{"compound": "hexagonal Co3Rh", "space_group": "P6_3/mmc", "method": "r²SCAN", "formation energy [eV per atom]": -0.02}
{"compound": "tetragonal BiIn4Sb3", "space_group": "I4mm", "method": "MACE-MPA-0 (machine-learned potential)", "formation energy [eV per atom]": -0.01}
{"compound": "tetragonal SmB2C2", "space_group": "P4/mbm", "method": "PET-OMat-S (machine-learned potential)", "formation energy [eV per atom]": -0.48}
{"compound": "orthorhombic PdRb2Se2", "space_group": "Immm", "method": "GGA-PBEsol", "formation energy [eV per atom]": -0.89}
{"compound": "orthorhombic Al2MgO4", "space_group": "Cmcm", "method": "DFT-LDA", "remark": "doubtful: it includes the strain energy of another functional's geometry", "formation energy [eV per atom]": -3.34, "experiment": "Al2MgO4 (Fd-3m): formation enthalpy -2299.9 kJ/mol (298 K)"}
{"compound": "Pd20ZnCd3", "space_group": "I4/mmm", "method": "r²SCAN", "formation energy [eV per atom]": -0.14}
{"compound": "cubic Al4Ag3Ni5Ti4", "space_group": "P-43m", "method": "HSE", "formation energy [eV per atom]": -0.36}
{"compound": "rhombohedral LuYO3", "space_group": "R3c", "method": "HSE", "formation energy [eV per atom]": -3.67}
{"compound": "rhombohedral ordered Ga0.8Al0.2As0.8Sb0.2", "space_group": "R3m", "method": "r2SCAN+rVV10", "formation energy [eV per atom]": -0.40}
{"compound": "hexagonal Ga3IrY2", "space_group": "P6_3/mmc", "method": "HSE", "remark": "doubtful: it includes the strain energy of another functional's geometry", "formation energy [eV per atom]": -0.88}
{"compound": "monoclinic Zr2HfSe3Te3", "space_group": "Cm", "method": "DFT-LDA", "remark": "doubtful: it includes the strain energy of another functional's geometry", "formation energy [eV per atom]": -1.12}
{"compound": "Fe6Co6NiPt", "space_group": "Amm2", "method": "SevenNet-0 (machine-learned potential)", "formation energy [eV per atom]": 0.03}